* YAl3N4 [Cm], C on N's site, an ordered alloy, on the 2a site with 2 Al + 2 Y neighbours at a mean 1.99 Å: DD-RSH-CAM (remark: this charge state isn't settled) C–Al nearest-neighbour bond length for charge 0 1.94 Å, carbon displacement from the lattice site in the 0 charge state 0.04 Å, C–Al nearest-neighbour bond length for charge -1 1.89 Å, carbon displacement from the lattice site in the -1 charge state 0.11 Å
* α-aluminium trifluoride [R-3c], C atom occupying a F lattice site: DFT-r2SCAN C–Al nearest-neighbour bond length for charge -2 1.91 Å, carbon displacement from the lattice site in the -2 charge state 0.67 Å, C–Al nearest-neighbour bond length for charge -3 1.97 Å, carbon displacement from the lattice site in the -3 charge state 1.03 Å